Calculated properties

When Ga substituting for Al (Ga$_{Al}$) in alpha-Al$_2$O$_3$ (charge +1, spin 1/2, about C1 symmetry, nucleus: O with 3 Al at 1.85 to 2.03 Å, with the most spin) is calculated with PBEsol on HSE06 geometries, the ¹⁷O isotropic hyperfine coupling constant is -24.2 MHz, the anisotropic ¹⁷O hyperfine coupling constant b (A∥ = a + 2b) is -64.2 MHz, the ¹⁷O quadrupolar coupling constant C$_Q$ is -6.46 MHz and the site spin magnetisation (Voronoi-cell integration) is 0.412 electrons.

When a defect pair of C substituting for Si and As substituting for Si (C$_{Si}$–As$_{Si}$) in α-quartz SiO$_2$ (#154) (charge 0, spin 1/2, about C1 symmetry, nucleus: O with 1 Si at 1.62 Å and 1 As at 1.73 Å, 1.73 Å from the atom with the most spin, the lower in isotropic coupling's size of 2 such) is calculated with DD-PBE0 on HSE06 geometries (remark: this charge is never the stable one), the ¹⁷O isotropic hyperfine coupling constant is -18.1 MHz, the anisotropic ¹⁷O hyperfine coupling constant b (A∥ = a + 2b) is -6.76 MHz, the ¹⁷O quadrupolar coupling constant C$_Q$ is -8.44 MHz and the site spin magnetisation (Voronoi-cell integration) is 0.033 electrons.

We ran DD-PBE0 on HSE06 geometries on interstitial B in monoclinic HfO2 (P21/c) (charge -2, spin 1/2, about C1 symmetry, nucleus: O with 4 Hf at 2.12 to 2.27 Å, 2.64 Å from the atom with the most spin) (remark: this charge is never the stable one) and found that its ¹⁷O isotropic hyperfine coupling constant is -42.0 MHz, its anisotropic ¹⁷O hyperfine coupling constant b (A∥ = a + 2b) is -9.02 MHz, its ¹⁷O quadrupolar coupling constant C$_Q$ is 0.98 MHz and its site spin magnetisation (Voronoi-cell integration) is 0.072 electrons.